DFT results

bare tetragonal SrTiO3(001), SrO-ended, ordered monolayer of the phosphonic acid C8H19O3P (R-PO(OH)2 → RPO3H* + H*, R = octyl, H* on a surface anion), 3.3 molecules per nm², 1 per cell / r2SCAN+rVV10 on rev-vdW-DF2 geometries (remark: not checked against measurements) / reaction energy per molecule (from the uncoated surface and the gas, negative if favourable) -3.67 eV
clean rutile TiO$_2$(110), ordered monolayer of the thiol C12H23F3S (R-SH → RS* + H*, R = 12,12,12-trifluorododecyl, H* on a surface anion), 3.49 molecules/nm², 2 per cell / r2SCAN+rVV10 on rev-vdW-DF2 geometries (remark: not checked against measurements; sensitive to the slab's thickness) / reaction energy per molecule (from the uncoated surface and the gas, negative if favourable) -1.88 eV
clean RuAl(110), ordered monolayer of the carboxylic acid C8H8O2 (R-COOH → RCOO* + ½ H2, R = benzyl), 3.19 molecules/nm², 2 per cell / r2SCAN+rVV10 on rev-vdW-DF2 geometries (remark: not checked against measurements; r2SCAN+rVV10's magnetism here may be an artefact; a ring has leant over, and binds through its carbons) / reaction energy per molecule (from the uncoated surface and the gas, negative if favourable) -2.25 eV
clean rutile GeO$_2$(110), ordered monolayer of the alcohol C4H10O (R-OH → RO* + H*, R = butyl, H* on a surface anion), 2.8 molecules/nm², 1 per cell / optB88-vdW on rev-vdW-DF2 geometries (remark: not checked against measurements; sensitive to the slab's thickness) / reaction energy per molecule (from the uncoated surface and the gas, negative if favourable) -1.99 eV
clean rutile SnO$_2$(110), ordered monolayer of the carboxylic acid C7H5F9O2 (R-COOH → RCOO* + H*, R = 1H,1H,2H,2H-perfluorohexyl, H* on a surface anion), 1.86 molecules/nm², 2 per cell / rev-vdW-DF2 (remark: not checked against measurements; sensitive to the slab's thickness) / reaction energy per molecule (from the uncoated surface and the gas, negative if favourable) -3.03 eV / reaction energy per area (from the uncoated surface and the gas, negative if favourable) -5.7 eV/nm²
adsorbate-free Rh(111) surface, ordered monolayer of the phosphonic acid C12H24F3O3P (R-PO(OH)2 → RPO3H* + ½ H2, R = 12,12,12-trifluorododecyl), 4.02 molecules/nm², 1 per cell / r2SCAN+rVV10 on rev-vdW-DF2 geometries (remark: not checked against measurements) / reaction energy per molecule (from the uncoated surface and the gas, negative if favourable) -2.78 eV / work function of the uncoated surface 5.25 eV
adsorbate-free Ta(110) surface, ordered monolayer of the carboxylic acid C5H10O2 (R-COOH → RCOO* + ½ H2, R = butyl), 3.72 molecules/nm², 2 per cell / BEEF-vdW on rev-vdW-DF2 geometries (remark: not checked against measurements; a carboxylate has bent over, and binds through its carbon too) / reaction energy per molecule (from the uncoated surface and the gas, negative if favourable) -3.17 eV
adsorbate-free Cu(110) surface, ordered monolayer of the phosphonic acid C10H6F17O3P (R-PO(OH)2 → RPO3H* + ½ H2, R = 1H,1H,2H,2H-perfluorodecyl), 2.79 molecules/nm², 1 per cell / BEEF-vdW on rev-vdW-DF2 geometries (remark: not checked against measurements; a thicker slab binds a little more weakly) / reaction energy per molecule (from the uncoated surface and the gas, negative if favourable) -2.24 eV